Computed values

an O vacancy near the interface of SiO2 on the polar faces of 4H-SiC (1.7 Å into the amorphous SiO2 from interface 2, the C face, (000-1), of 4H-SiC against SiO2, at a site bonded to 2 Si) was studied in HSE (remark: one site in one model; shallow levels aren't counted), where its stable charge with the Fermi level at the VBM of 4H-SiC equals 2 e and its stable charge with the Fermi level at the CBM of 4H-SiC equals -1 e.
an O vacancy near where Al2O3 meets the (0001) face of 4H-SiC (4.8 Å into the amorphous Al2O3 from interface 1, the Si face, (0001), of 4H-SiC against Al2O3, at a site bonded to 4 Al) was studied in HSE (remark: one site in one model; shallow levels aren't counted; a lower structure may be missing), where its stable charge with the Fermi level at the VBM of 4H-SiC equals 2 e and its stable charge with the Fermi level at the CBM of 4H-SiC equals 0.00 e.